Simulation summary

Mg2Ni3Si Laves phase by DFT-PBEsol => mean density of states in a window of roughly ±0.2 eV centred on E_F 0.383 states/eV per atom, Hill shear modulus 80.76 GPa, modulus of elasticity (Hill average) 202.9 GPa, C11 248.8 GPa, C12 72.32 GPa, C13 81.05 GPa
TiAlSi (Cmcm, #63), on the lattice of TiGaSi by DFT-HSE06 => mean density of states in a window of roughly ±0.2 eV centred on E_F 0.326 states/eV per atom
Hf4GaSi (I422, #97) by HISS => mean density of states in a window of roughly ±0.2 eV centred on E_F 0.402 states/eV per atom
HfFeNiSi2 (I-4m2), -2.4% uniaxial strain along [001] by N12-SX => mean density of states in a window of roughly ±0.2 eV centred on E_F 0.255 states/eV per atom
MoPt (P4/mmm, #123) by DFT-r2SCAN => mean density of states in a window of roughly ±0.2 eV centred on E_F 0.836 states/eV per atom, mean Fermi velocity ⟨v_F⟩ 4.651 10⁵ m/s
PdPtCl6 (R-3, #148) by r2SCAN+rVV10+SOC => mean density of states in a window of roughly ±0.2 eV centred on E_F 0.872 states/eV per atom
HfZr2Se3Te3 (P3m1), at 1.5 GPa by DFT (LDA) => mean density of states in a window of roughly ±0.2 eV centred on E_F 0.259 states/eV per atom
MgSc2C (R-3m), on the lattice of MgSc2O by vdW-DF => mean density of states in a window of roughly ±0.2 eV centred on E_F 0.761 states/eV per atom, mean Fermi velocity ⟨v_F⟩ 2.342 10⁵ m/s